{"compound": "TaNbFe4Al2 (11-20) surface", "space_group": "R-3m", "system": "10.4 Å slab", "method": "optB88-vdW", "remark": "doubtful", "work function [eV]": 4.38}